Simulation summary

| formula | symmetry | system | functional | remark | defect formation energy [eV] | measured |
|---|---|---|---|---|---|---|
| Pt8Ag | I4/mmm | neutral Pt-site vacancy (V_Pt) (next to 10 Pt), supercell size: 27 atoms, chemical potential limit: Pt-rich | DFT-r2SCAN | - | 1.37 | - |
| Ca3Mg2Al | P2/m | neutral Mg-on-Al antisite, 48-atom cell, from the pure elements | DFT-HSE06 | doubtful: it includes the strain energy of another functional's geometry | 0.25 | - |
| Y6As2SbBi3 | P-1 | neutral Y-site vacancy (V_Y) (next to 2 As, 3 Bi and 1 Sb), 36-atom simulation cell, with respect to the elemental phases | r2SCAN+D3(BJ) | - | 5.02 | - |
| AlPSiS | - | neutral S-on-P antisite in a sheet, 48-atom cell, from the pure elements | PET-OMat-S (machine-learned potential) | - | -0.19 | - |
| Sr5Pd2Ag | Fmmm | neutral Ag vacancy, 32-atom cell, from the pure elements | SevenNet-0 (machine-learned potential) | - | 0.70 | - |
| SnGe8Si3 | Pmm2 | neutral Si-site vacancy (V_Si) (site 2 of 3), 24-atom simulation cell, with respect to the elemental phases | optB88-vdW | - | 2.37 | - |
| Pt3TeS5 | - | neutral S-site vacancy (V_S) (site 5 of 5) in a sheet, 27-atom simulation cell, with respect to the elemental phases | MACE-MPA-0 (machine-learned potential) | - | 2.12 | - |
| YZnAsO | R-3m | neutral As-site vacancy (V_As), 32-atom simulation cell, with respect to the elemental phases | DFT-r2SCAN | doubtful | 2.81 | - |
| Y6Bi2Sb3Te | C2/m | neutral Sb interstitial (Sb_i), 36-atom simulation cell, with respect to the elemental phases | DFT-r2SCAN | - | 3.65 | - |
| HfTiO4 (hafnium titanate) | Pnc2 | neutral Hf on the Ti site (Hf_Ti), 24-atom simulation cell, with respect to the elemental phases | MACE-MPA-0+D3(BJ) (machine-learned potential) | - | -1.54 | - |
| W2SSe3 | Imm2 | neutral W interstitial (W_i), 24-atom simulation cell, with respect to the elemental phases | DFT-HSE06 | doubtful: it includes the strain energy of another functional's geometry | 4.92 | - |
| Mg3In2SnO8 | Cm | neutral O vacancy (site 6 of 8), 28-atom cell, from the pure elements | optB86b-vdW | doubtful: it includes the strain energy of another functional's geometry | 3.81 | - |
| Pt2Pd9Ag | P4/mmm | neutral O interstitial, 24-atom cell, from the pure elements | SevenNet-l3i5 (machine-learned potential) | - | 0.08 | - |
| ZrNb3N4 | P-6m2 | neutral Zr on the Nb site (Zr_Nb) (site 1 of 2), 32-atom simulation cell, with respect to the elemental phases | r2SCAN+SOC | - | -1.06 | - |
| ScIn2GaO6 | Cm | neutral O interstitial, 30-atom cell, from the pure elements | DFT-HSE06 | doubtful: it includes the strain energy of another functional's geometry | 1.55 | - |
| AgIn4 | I4/mmm | neutral Ag-site vacancy (V_Ag), supercell size: 25 atoms, chemical potential limit: Ag-rich | DFT-r2SCAN | - | -0.08 | - |
| face-centered cubic zirconium | - | neutral lattice vacancy (V_Zr), 27-atom simulation cell, with respect to the elemental phases | PET-OMAD-S (machine-learned potential) | - | 1.82 | Zr (β (bcc), Im-3m): vacancy formation energy = 1.75 eV |
| Cd3Zn3SSe5 | P3m1 | neutral Cd-site vacancy (V_Cd) (site 3 of 3), 36-atom simulation cell, with respect to the elemental phases | DFT-PBEsol | doubtful | 2.89 | - |
| MgLa2Cu3Zn4 | P-4m2 | neutral Cu on the Mg site (Cu_Mg), 40-atom simulation cell, with respect to the elemental phases | SevenNet-0 (machine-learned potential) | - | 0.07 | - |
| Na4UO5 | I4/m | neutral O-site vacancy (V_O) (5-fold site), 40-atom simulation cell, with respect to the elemental phases | SevenNet-0 (machine-learned potential) | - | 4.27 | - |
| PtCuPS2 | Cmc21 | neutral P-on-S antisite (next to 2 Cu and 2 Pt), 30-atom cell, from the pure elements | r2SCAN+SOC | doubtful: it includes the strain energy of another functional's geometry | 0.99 | - |
| K3SiF7 | P4/mbm | neutral F-site vacancy (V_F) (3-fold site), 44-atom simulation cell, with respect to the elemental phases | DFT (LDA) | doubtful: it includes the strain energy of another functional's geometry | 6.69 | - |
| In2Ga2S3Te | P3m1 | neutral Te on the S site (Te_S) (site 3 of 3), 32-atom simulation cell, with respect to the elemental phases | HSE06+D3(BJ) | doubtful: it includes the strain energy of another functional's geometry | 0.44 | - |
| Ti3VSi2Ge2 | Pmmm | neutral Ti-site vacancy (v_Ti) (site 3 of 3), 32-atom simulation cell, with respect to the elemental phases | DFT (LDA) | doubtful: it includes the strain energy of another functional's geometry | 2.41 | - |